Computed values

| Formula | Symmetry | Case | Theory | Result |
|---|---|---|---|---|
| gamma-FeO(OH) | Cmc21, orthorhombic | start: r²SCAN | G0W0 from r²SCAN | fundamental gap from single-shot GW on top of r²SCAN 2.43 eV; spin-conserving E_g^dir (G0W0/r²SCAN) 2.58 eV; spin splitting of the conduction band edge (r2SCAN+G0W0) 0.00 eV; exchange splitting of the valence band maximum from G₀W₀ on top of r²SCAN 0.00 eV |
| V2NH | P-3m1, trigonal | (01-11) facet | PBEsol | surface energy 1.1 J/m² |
| ZnN2O2F4 | C2/m, monoclinic | - | r²SCAN+rVV10 | elastic shear modulus 22 GPa; E 58 GPa |
| ScIrGa | Cmcm, orthorhombic | - | r²SCAN | calculated E_gap 0.0 eV |
| GeSb3O6 | P21, monoclinic | (010) facet | r²SCAN | surface energy 0.2 J/m² |
| HfGeSe3 | Pnma, orthorhombic | - | r²SCAN+rVV10 | K_0 26 GPa |
| Os3IrSi4 | R3 | - | r²SCAN | formation energy from the elements -0.4 eV per atom |
| PbLa4Si3O13 | P63 | temperature: 300, mass of: Pb, mass: 137.3 | Boltzmann equation in r²SCAN, with Pb's mass set to 137.3 | average lattice thermal conductivity at 300 K (BTE, r2SCAN) with the atomic mass of one element changed 1.22 W m-1 K-1; lattice thermal conductivity along the most conductive direction at 300 K (BTE, r2SCAN, atomic mass of one element changed) 1.37 W m-1 K-1; r2SCAN BTE phonon thermal conductivity κ_ph in the direction of poorest heat conduction at 300 K, with one element assigned a different mass 1.14 W m-1 K-1; κ_lat anisotropy ratio (max/min) at 300 K from the r2SCAN phonon BTE with mass substitution on a single element 1.20; r2SCAN BTE isotope-pure κ_ph at T = 300 K, averaged over directions, with one element assigned a different mass 1.23 W m-1 K-1; mean relative phonon linewidth at 300 K (BTE, r2SCAN, one element's mass changed) 4.98 % |
| Hf2ZnGe2As2 | P-4m2, tetragonal | compare: mixture | RPBE | E_g (RPBE) 0.00 eV |
| tetragonal Mo5Si3 | I4/mcm, tetragonal | (101) facet | r²SCAN | work function 4.4 eV |
| ordered FeGa2.5Al0.5 | P21, monoclinic | - | r²SCAN | volumetric mass density 6.54 g/cm³; E_compound − E_competing phases -1 meV atom⁻¹; cohesive energy 3.52 eV per atom |
| Ag5Pb2O6 | P-31m | - | r²SCAN | bulk resistivity at room temperature 49 μΩ·cm |
| Y3N2Te | P63/mmc, hexagonal | - | r²SCAN | elastic shear modulus 81 GPa; E 198 GPa |
| ThGeO4 | I41/amd | (100) surface | r²SCAN | surface energy 0.9 J/m² |
| Ba5In4Sb6 | Pmmn, orthorhombic | - | r²SCAN, of the electrons alone, at long wavelengths | refractive index anisotropy (Δn) 0.147; refractive index 3.498 |
| GeSiTe3 | R3m | - | r²SCAN+D4 | atomic volume 28 Å3/atom |
| CuScS2 | P3m1, trigonal | - | at 0 K, r²SCAN | max. clamped EO coefficient r_ij 5.11 pm/V; clamped n³r along the optimal direction 145.8 pm/V; largest clamped electro-optic figure of merit n³r/ε with ε along the field 12.16 pm/V |
| YSn | Cmcm, orthorhombic | - | r²SCAN | atomic volume 28 Å3/atom |
| SiSe | P63mc, hexagonal | (10-10) facet | r²SCAN | surface energy 0.1 J/m² |
| HfV2O6 | C2/m, monoclinic | - | r²SCAN+U | largest local moment 0.73 μ_B; μ_0M_s 0.00 T; ferromagnetic stabilization energy relative to the lowest competing magnetic order -1 meV per magnetic atom |
| LiCuB3N3I2 | P2, monoclinic | - | r²SCAN+rVV10 | volumetric mass density 3.79 g/cm³; E_compound − E_competing phases 26 meV atom⁻¹; cohesive energy 5.33 eV per atom |
| HgTiSe2 | P-3m1 | - | r²SCAN+rVV10 | elastic shear modulus 9 GPa; E 25 GPa |
| Mg3NbN3F | Pm-3m | - | r²SCAN | elastic shear modulus 137 GPa; E 333 GPa |
| HgCd3GeTe6 | P-421m, tetragonal | - | r²SCAN | largest eigenvalue of κ_lat (r2SCAN, phonon BTE, T = 300 K) 1.22 W m-1 K-1 |